First-principles data

crystal; space group; system; method; remark; change in the relaxed work of separation per Zn atom (its segregation energy from the crystal to the new surface, negative if it embrittles) [eV]; relative change in the relaxed work of separation (from the pure crystal's) [%]
molybdenum; Im3̄m, no. 229; (100) cleavage through a layer of substitutional Zn on Mo sites, 2.52 Zn per nm² or 1 per 4 primitive cells of the plane, neutral cell, cut between atomic planes 1.58 Å apart; r2SCAN+rVV10 on r2SCAN geometries; "the same calculation in r2SCAN missed its lab check; r2SCAN probably overstates the clean faces' magnetism"; -1.97; -10.6